Zn_Al defect near the interface between amorphous Al2O3 and the amorphous In3GaZn2O8 beneath it, z = 5.2 Å into a-Al2O3 (z = 0 at interface 1), bonding neighbors: 5 O; TASK (remark: one site in one model; the glass itself may hold the carrier; the same calculation in HSE06 missed its lab check); defect level (0/-1) above EV of a-In3GaZn2O8: 0.07 eV
interstitial O near the a-HfO2/a-In3GaZn2O8 interface, inside the amorphous HfO2 film, 5.9 Å off interface 1, +2 state bonded to 2 hafnium and 1 oxygen, -2 state bonded to 3 hafnium; r²SCAN (remark: one site in one model; a metastable level in HSE06; includes a wider rearrangement of the stack; the defect moves or rebonds away from this site; not converged with the cell's size; the same calculation in HSE06 missed its lab check); defect level (+2/+1) above EV of a-In3GaZn2O8: 0.97 eV